| compound | case | functional | remark | mean initial-state ΔEB(O 1s) relative to the same atoms with no defect [eV] |
|---|---|---|---|---|
| amorphous Ga2O3 | 13 non-hydroxyl O atoms (those within 4 Å of the defect) at interstitial H (charge +1; as a hydroxyl; nearest metals Ga at 2.4 Å, Ga at 2.4 Å, Ga at 2.8 Å, Ga at 3.0 Å and Ga at 3.3 Å) | r2SCAN | not checked against measurements; a learned potential made the glass; without the cell's charged background, about 0.2 eV higher per unit of positive charge | 0.15 |
| a-InZnO (In:Zn = 2:1) | 11 non-hydroxyl O atoms (those within 4 Å of the defect) at interstitial H (charge +1; as a hydroxyl; nearest metals Zn at 2.5 Å, In at 2.6 Å, In at 2.6 Å, Zn at 2.7 Å and In at 2.8 Å) | r2SCAN | not checked against measurements; a learned potential made the glass; without the cell's charged background, about 0.2 eV higher per unit of positive charge | 0.10 |
| amorphous In-Ga-Zn oxide (In:Ga:Zn = 2:1:2) | 11 O atoms (those within 4 Å of the defect) at an O vacancy (charge +2; the missing O was bonded to 2 In, 1 Ga and 1 Zn; nearest metals Ga at 1.6 Å, Zn at 2.1 Å, In at 2.6 Å, In at 2.8 Å and Zn at 3.4 Å) | r2SCAN | not checked against measurements; a learned potential made the glass; without the cell's charged background, about 0.2 eV higher per unit of positive charge | 0.19 |